Neutral gallium on the arsenic site (next to 4 Al and 2 Ga) in GaAl6P3As4 [P-1] (28-atom cell) was studied in DFT-HSE06, where its electronic density of states near the Fermi level (within about 0.4 eV) equals 0.235 states/eV per atom.

A neutral vacant oxygen site (site 2 of 5) in PbBAsO5 [P3_1] (24-atom cell, from the pure elements) was studied in DFT-r2SCAN, where its defect formation energy equals 2.61 eV.

Sr2UCoO6 [Fm-3m] was studied in DFT-HSE06, where its magnetization M equals 0.30 μ_B/atom.

Neutral arsenic on the copper site (4-fold site) in La2Cu3AuAs4 [P-4m2] (40-atom cell) was studied in DFT-PBEsol, where its average outward relaxation of the first-neighbor shell around the defect equals 0.282 Å and its largest atomic shift in the host crystal equals 0.290 Å.

Within TASK, the (110) surface of MgAl2GeO6 [C2/c] (12.5 Å film) is found to have a conduction band minimum below the vacuum level of 2.99 eV.

Within DFT-HSE06, a neutral H interstitial in SrCa3Au4 [P4/mmm] (32-atom cell, from the pure elements) (remark: doubtful: it includes the strain energy of another functional's geometry) is found to have a defect formation energy of -0.10 eV.

Zr2TiS3Se3 [Cm] was studied in r2SCAN+D3(BJ), where its calculated minimum direct energy gap equals 0.535 eV.

Within DFT (LDA), a two-dimensional (2D) nanosheet of PbClI [P3m1] (1 layer) is found to have a calculated VBM–CBM gap of 2.78 eV.

Tin incorporated on the niobium sublattice (5-fold site) in BaNb4O6 [P4/mmm] (1 in 16) was studied in DFT-PBEsol, where its ΔE_sub equals 3.36 eV.

A neutral vacant aluminum site (site 2 of 2) in Co2NiCuAl4 [Amm2] (32-atom cell, from the pure elements) was studied in DFT-PBEsol, where its defect formation energy equals 2.84 eV.

Within DFT-HSE06, ScCoBN [P4/nmm] (remark: doubtful: it includes the strain energy of another functional's geometry) is found to have a formation energy from the elements of -1.01 eV per atom.

Within DFT-PBEsol, magnesium incorporated on the indium sublattice (site 1 of 2) in In2GaAlAs4 [P3m1] (1 in 8) is found to have a ΔE_sub of -0.09 eV.

Within DFT-HSE06, a neutral Pd vacancy in Pd4Zn2SnGe [P4/mmm] (32-atom cell, from the pure elements) (remark: doubtful: it includes the strain energy of another functional's geometry) is found to have a defect formation energy of 1.30 eV.

HgAlBSnO6 [R3] was studied in SCAN+rVV10, where its electron effective mass equals 0.33 m_e.

Within DFT-PBEsol, ZrRhGe [Pnma] is found to have a volume per atom of 16.4 Å^3/atom.

Zr3Si5C8 [P3m1] was studied in DFT (LDA), where its calculated largest gap near EF equals 0.725 eV and its calculated gap between the highest occupied and lowest unoccupied levels equals 0.725 eV.

Within DFT-HSE06, Se substituting for C in 2H-SiC [P63mc] (1 in 36) (remark: doubtful: the moment doesn't fit the electron count, so bands are partly filled on this k-mesh) is found to have a calculated largest gap near EF of 2.563 eV, a calculated gap between the highest occupied and lowest unoccupied levels of 0.000 eV, a total spin magnetic moment of the cell of 1 Bohr magnetons and a maximum site-projected spin moment of 0.048 Bohr magnetons. In experiments on undoped SiC (2H, P63mc), the band gap is 3.3 eV.

Mg3Gd [Fm-3m] was studied in PBEsol+U (remark: not the ground state), where its magnetization M equals 1.85 μ_B/atom.

Within HISS, phosphorus incorporated on the nitrogen sublattice in Ni3N (nickel nitride) [P6_322] (1 in 6) is found to have an electronic density of states near the Fermi level (within about 0.4 eV) of 0.327 states/eV per atom.

Within r2SCAN+rVV10, silicon incorporated on the antimony sublattice (site 4 of 5) in InSb5Te9 [P3m1] (6.67% Si) is found to have a lattice parameter a of 4.258 Å, a c lattice constant of 30.76 Å, a mean dopant-site bond length (CN = 6) of 2.901 Å and a ΔV_atom/V_atom of -1.016 %.

Within DFT-PBEsol, Lu2SbPO8 [P-42m] is found to have an electron effective mass of 0.60 m_e.

A two-dimensional (2D) nanosheet of TaMoS2Te2 [Pm] (1 layer) was studied in r2SCAN+rVV10 (remark: doubtful), where its workfunction equals 4.97 eV.

A neutral vacant magnesium site (next to 3 Au, 1 Mg and 12 Zn) in Mg3AuZn8 [Cm] (36-atom cell) was studied in r2SCAN+SOC, where its electronic density of states near the Fermi level (within about 0.4 eV) equals 0.237 states/eV per atom.

A (100) thin film of Sc2Ni6Si (about 8 Å thick (on the ordered crystal's own axes), with Co for the outermost Ni) was studied in DFT-r2SCAN, where its magnetization M equals 0.42 μ_B/atom.

Within BEEF-vdW, a neutral vacant rhodium site in YRhPt [Imma] (36-atom cell, from the pure elements) (remark: doubtful: it includes the strain energy of another functional's geometry) is found to have a defect formation energy of 1.80 eV.

Within DFT-r2SCAN, the (100) surface of Ti2MoGe2 [P4/mbm] (13.2 Å film) is found to have a workfunction of 4.30 eV.

Within DFT-r2SCAN, a neutral Zr vacancy (site 2 of 3) in Zr5S8 [C2/m] (26-atom cell) is found to have an electronic density of states near the Fermi level (within about 0.4 eV) of 0.308 states/eV per atom.

The (110) surface of wolframite-type nickel(II) tungstate (7.1 Å film) was studied in DFT-PBEsol (remark: not the ground state), where its ionization potential (IP) equals 7.06 eV.

The (100) surface of SrPdAl3 [I4mm] (13.0 Å film) was studied in DFT-HSE06 (remark: doubtful), where its electronic density of states near the Fermi level (within about 0.2 eV) equals 0.404 states/eV per atom.

Within BEEF-vdW, CsRbScAgF6 [R3] (remark: doubtful) is found to have a formation energy from the elements of -3.10 eV per atom.

Within DFT-PBEsol, oxygen incorporated on the nitrogen sublattice (next to 2 Nb and 4 W) in NbW2CN2 [Amm2] (25% O) is found to have an electronic density of states near the Fermi level (within about 0.4 eV) of 0.398 states/eV per atom.

SnGeSTe [Pm] was studied in DFT-HSE06, where its electron effective mass equals 0.30 m_e.